Computed values

* the reaction SiHCl3* → SiHCl2* + Cl* on Ru/Si-terminated CsCl-type RuSi(110) precovered with 12.3 O per nm², 0.97 nm² cell: harmonic transition-state theory on r2SCAN+rVV10//rev-vdW-DF2 (remark: the same calculation in rev-vdW-DF2 missed its lab check on clean surfaces' barriers; the layer has a lower arrangement that the search missed; the barrier may be too high, as the path starts above the reactants' lowest state; the surface itself rearranges; counts from the reactant's rearranged layer; the top may be too high, as its layer is in a higher form than the reactant's; the search may have missed a lower arrangement of the layer; may include a further rebuilding of the surface) log10 of the reactive uptake coefficient at 300 °C, excluding site blocking by the layer -27.8
* glassy InGaZnO4, O atom (bonded to 2 In and 1 Ga; 2.69 Å from the defect) at an O vacancy with one H 4.0 Å away (charge -1; as H on metal; the missing O was bonded to 1 In, 1 Ga and 1 Zn; the metals nearest to the vacant site are Ga at 1.4 Å, In at 1.7 Å, Zn at 2.2 Å, Zn at 3.3 Å and In at 3.5 Å): HSE06 on r2SCAN geometries (remark: such values missed their lab check; a learned potential made the glass; metals trap two of the electrons, and in HSE06 such forms are almost never as stable as charge +1; the sign means little, as η is near 1) ¹⁷O C_Q 4.89 MHz
* the aqueous oxidation of the Si-H bond of Si(SiH3)F2-H (a cluster model of silicon) by H2O2 with HF, 3 further explicit waters, etchant at 1 mol/L, its parts already together, multistep oxidation: r2SCAN-D4/SMD//B3LYP-D4 (remark: this method missed its lab check) complexation free energy at 25 °C (reactant complex minus separated reactants) 19.1 kJ/mol, Gibbs free energy of the intermediate (adduct) relative to the separated reactants at 25 °C 23.7 kJ/mol, G_rel of TS2 (H–O formation + Si–H scission + O–O scission + H transfer, 25 °C, zero at isolated reactants) 39.3 kJ/mol, free energy of the product complex with respect to the isolated reactants at 25 °C -458.1 kJ/mol
* pristine cobalt (0001) substrate, Cl atom (bonded to W, and to Co of the surface) of intact adsorbed WCl5, coverage = 1.19/nm2: r2SCAN ΔSCF on r2SCAN+rVV10 geometries (remark: not checked against measurements) Cl 2p3/2 binding energy shift relative to Cl bonded to H in gas-phase HCl (work function of the adsorbate-free surface added) -3.60 eV, Cl 2p3/2 BE shift, initial-state part (adsorbate-free surface WF added, reference: Cl bonded to H in gas-phase HCl) 0.65 eV, Cl 2p3/2 BE shift due to final-state effects, referenced to Cl bound to H in HCl vapor (WF of the adsorbate-free surface added to the BE) -4.25 eV
* Mg/Si co-substituted AlN in the layered hexagonal phase, kept flat, with cation-site fractions of 8.33% and 8.33%, respectively, in-plane cell vectors of the wurtzite phase's (0001) plane scaled by +1% biaxial strain, one special quasi-random Al40Mg4Si4N48 cell: r2SCAN+rVV10 (remark: not checked against measurements) total energy difference with respect to the wurtzite-phase film 346.4 meV per formula unit
* defect complex of N_O and H near the interface of amorphous HfO2 on amorphous In2O3, 5.5 Å from interface 1 on the amorphous In2O3 side: DFT-HSE06 (remark: one site in one model; the passivant doesn't stay bonded at the defect; this method missed its lab check) isotropic hyperfine coupling constant A_iso of the 14N nucleus with the most spin density, charge state +5 48.5 MHz
* (101) surface of α-cristobalite SiO2 with a single-silanol density of 4.9 nm⁻², etch step (*CH2)2(*O)SiF + H2O(g) → (*CH2)2SiF(OH) + *OH (H2O breaking the Si-O back bond; CH2 in place of two of the site's O neighbours), 1.63 nm² slab model: r2SCAN+rVV10 vibrational zero-point correction to ΔE‡ with respect to the pre-reaction adsorption complex -0.06 eV, ΔZPE (separated reactants → TS) 0.03 eV, ΔZPE_ads (before reaction) 0.09 eV, ΔE_ZPE for forming the product from the separated reactants 0.11 eV
* In-Ga-Zn oxide (amorphous, 1:3:6 metal atomic ratio), Ga atom (bonded to 4 O at 1.81 to 1.83 Å), quenched sample no. 8, free of defects: HSE06 on r2SCAN geometries (remark: such values missed their lab check; a learned potential made the glass) ⁷¹Ga QCC (C_Q) -5.3 MHz
* amorphous In-Ga oxide (In:Ga = 1:5), O atom (neighbours Ga at 1.86 Å (which has 4 O), Ga at 1.91 Å (4 O), Ga at 1.94 Å (4 O); 2.72 Å from the defect) at an O vacancy with one H 3.0 Å away (charge -1; as H on metal; the missing O was bonded to 3 Ga; the metals nearest to the vacant site are Ga at 1.4 Å, Ga at 1.7 Å, Ga at 2.2 Å, Ga at 3.5 Å and Ga at 3.5 Å): LAK on r2SCAN geometries (remark: such values missed their lab check; a learned potential made the glass; metals trap two of the electrons, and in HSE06 such forms are almost never as stable as charge +1; includes a lasting rearrangement of the glass) ¹⁷O C_Q 6.23 MHz, electric-field-gradient (EFG) asymmetry η 0.21
* solid Fe(C13H12O) (C13H12O has SMILES [O-]C(CC[c-]1cccc1)=C1C=CC=C1), molecular crystal, space group P21/c, Z = 4 in the primitive cell: r2SCAN-D4//rev-vdW-DF2 (remark: the same calculation in rev-vdW-DF2 missed its lab check on differences between like compounds) energy of sublimation in the static-lattice approximation 105.8 kJ/mol, sublimation enthalpy at 298 K from the static energy with a −2RT correction 100.8 kJ/mol, D4 dispersion contribution to the static sublimation energy 57.7 kJ/mol
* β-Si3N4, Se on the N site, N position 2c on the triad axis, defect charge -1, n_defect = 1 × 10²⁰ cm⁻³, carrier–phonon scattering omitted, orientation-averaged: PBEsol (partly with r2SCAN force constants) + T-matrix and Boltzmann transport (remark: the same calculation in r2SCAN missed its lab check on dopants that give free carriers; the defect's scattering is probably a little low; may not be converged in the phonon mesh; this method makes the pure crystal's conductivity far too high) phonon thermal conductivity at 200 K 83.2 W/mK, phonon thermal conductivity at 400 K 49.6 W/mK, phonon thermal conductivity at 600 K 36.7 W/mK
* hydroxylated alpha-Al2O3 (0001) surface with 15.3 bridging OH groups per square nanometre, reaction O-H* + O-Co(C5H5)* → (O)2Co* + CpH (later ligand exchange; following O-H* + CoCp2 → O-Co(C5H5)* + CpH; the grafted Co is bonded to one O and two OH of the surface), lateral cell area of 1.37 nm²: HSE06-D3(BJ)//r2SCAN+rVV10 (remark: r2SCAN+rVV10 missed its lab check on barriers; a spin crossing wasn't calculated; the path ends above the lowest product, and the step's own rise may be far lower; the reference surface isn't in its lowest form; the surface rearranged as it relaxed) overall energy barrier including desorption (largest rise from any state to a later one) 2.55 eV
* PH3 on hydroxylated m-ZrO2(-111) (2.3 terminal OH, 2.3 bridging OH, 2.3 H2O per nm²), intact molecule, surface coverage 0.75 nm^-2: r2SCAN+rVV10 surface deformation energy 0.09 eV, adsorbate contribution to the deformation energy 0.04 eV, interaction energy between the deformed adsorbate and the deformed surface -0.78 eV, nonlocal dispersion contribution to the adsorption energy -0.21 eV, ΔZPE_ads 0.07 eV, highest harmonic ν̃ of the adsorbate 2460 cm-1
* parallel bilayer of Bi2Se3 sliding from AbCaB CaBcA to AbCaB AbCaB stacking, stacking sequence read from the bottom up, capital letters denote anions: DFT (LDA) (remark: not checked against measurements) lattice const. (fixed to the 1L value) 4.077 angstrom, sliding barrier (out of AbCaB CaBcA stacking) 72.52 meV per unit cell, sliding barrier per area (out of AbCaB CaBcA stacking) 5.038 meV/Å², sliding barrier (out of AbCaB AbCaB stacking) 8.00 meV per unit cell, peak interlayer shear stress (out of AbCaB CaBcA stacking) 937 MPa
* surface reaction SiH4_ads → SiH3_ads + H_ads on Mo(321) with 5.4 × 10¹⁴ cm⁻² of preadsorbed Si, lateral cell area: 1.11 nm²: harmonic transition-state theory on rev-vdW-DF2 (remark: this method missed its lab check on clean surfaces' barriers; an adsorbed state may be short-lived; it may split as it lands) log10(k1/s⁻¹), forward step, T = 200 °C 12.9, log10(k1/s⁻¹), forward step, T = 300 °C 12.9, log10(k1/s⁻¹), forward step, T = 400 °C 12.9
* TaN (P-62m), Pd on the Ta site, most stable of the symmetry-inequivalent sites: DFT-r2SCAN (remark: not checked against measurements; may not be converged with the cell's size) Pd impurity formation energy, referenced to bulk Pd and bulk Ta 3.88 eV
* Ba-doped m-Hf0.25Zr0.75O2 (P21/c), 3.12 cat% Ba, with 1.56% compensating O vacancies, zero stress, one Zr24Hf7BaO63 special quasirandom structure (SQS): DFT-r2SCAN average low-frequency dielectric constant at constant strain 20.0, smallest principal component of the clamped static dielectric tensor 16.5, intermediate principal low-frequency dielectric constant at constant strain, ionic plus electronic 21.3, maximum principal value of the clamped static dielectric tensor (constant strain) 22.1
* fluorinated monoclinic HfO2(-111), with 18.3 F per nm², etch step *HfF4 + *O + HF(g) + HF(g) → *HfF4-F + *O-H + HF(g) (HF splitting its H-F bond over HfF4 and O, with a second HF as the proton's relay), at a site where one Hf atom starts bonded to O at 1.96, O at 1.98, O at 2.22, F at 2.01, F at 2.05, F at 2.14, F at 2.34 Å, 1.31 nm² cell: ωB97M-V//r2SCAN+rVV10 (remark: not checked against measurements; the surface is metastable, as it has a lower form) reaction barrier with respect to the adsorbed reactant 1.41 eV, transition-state energy vs. reactants at infinite separation 0.17 eV
* gaseous Ru(C2Me2)(CO)4, name: (2-butyne)tetracarbonylruthenium: G0W0@ωB97X-D3(BJ)//ωB97X-D3(BJ) (remark: not checked against measurements) EB of occupied level 1 (numbered from the HOMO, degenerate levels grouped) 8.0 eV, EB of occupied level 2 (numbered from the HOMO, degenerate levels grouped) 8.4 eV, EB of occupied level 3 (numbered from the HOMO, degenerate levels grouped) 8.5 eV, EB of occupied level 4 (numbered from the HOMO, degenerate levels grouped) 9.8 eV, EB of occupied level 5 (numbered from the HOMO, degenerate levels grouped) 10.5 eV, EB of occupied level 6 (numbered from the HOMO, degenerate levels grouped) 10.6 eV
* β-ZrF4(100) + 1 ZrF4 unit, reaction Zr(dmae)2* + F* + Hdmae(g) → Zr(dmae)3* + HF(g) (dmae = 2-dimethylaminoethoxide) at the added Zr atom (originally bonded to 6 F), A = 1.54 nm² per surface cell: RPBE//r2SCAN+rVV10 (remark: not checked against measurements) reaction energy for uptake of the ligand 1.60 eV
* Nb3Al (Pm-3n), free-standing 0.83 nm diameter [100] nanowire, 16 atoms per repeat, as Al4Nb12: DFT-r2SCAN (remark: not checked against measurements; magnetic here, unlike the bulk, perhaps spuriously) energy per atom relative to the bulk crystal at 0 K 1.269 eV/atom, excess energy per unit nominal surface area at 0 K 2.39 J m⁻²
* Ta2N (P-31m), Fe diffusion via vacancies, Ta-site substitutional–vacancy pair, vacancy also on the Ta site: RPBE on r2SCAN geometries (remark: not checked against measurements; activation energies built on it missed their lab check) activation energy for migration within the (001) plane 3.02 eV, upper bound on the migration barrier for three-dimensional diffusion 3.32 eV, maximum saddle-point energy of the dopant-moving jumps, with the lowest dopant–vacancy pair as zero 1.68 eV
* clean ZnO(10-10) surface (wurtzite, B4), reaction Ta(NMe2)5 → Ta(NMe2)4* + NMe2* (dissociative adsorption), lateral cell area of 1.34 nm²: RPBE//r2SCAN+rVV10 (remark: r2SCAN+rVV10 missed its lab check on barriers; a lower path may exist; crowded by its periodic images) activation energy with respect to the adsorbed reactant 0.21 eV, saddle-point energy relative to the separated reactants 1.34 eV, activation energy for the back reaction 0.99 eV, overall activation energy, largest rise from any state to a later one 1.34 eV
* reaction IrCl(CO)* → IrCl* + CO* on Si-terminated IrSi(011) (axes b < a < c) precovered with 2.5 Cl per nm², lateral cell area: 1.57 nm²: harmonic transition-state theory on r2SCAN+rVV10//rev-vdW-DF2 (remark: the same calculation in rev-vdW-DF2 missed its lab check on clean surfaces' barriers; an adsorbed state may be short-lived) log10(k1/s⁻¹), forward step, T = 200 °C 0.7, log10(k1/s⁻¹), forward step, T = 300 °C 2.8, log10(k1/s⁻¹), forward step, T = 400 °C 4.3